First-principles data

CaIr2Sn in #63 was studied in DFT-r2SCAN, where its volume equals 20 Å³/atom.
Within DFT-PBEsol, CoNiSi2 in P21 is found to have a volume of 11 Å³/atom.
Within r2SCAN+rVV10, LaC9 in #12 is found to have a volume of 11 Å³/atom.
ScInS3 in Pnma was studied in DFT-r2SCAN, where its volume equals 26 Å³/atom.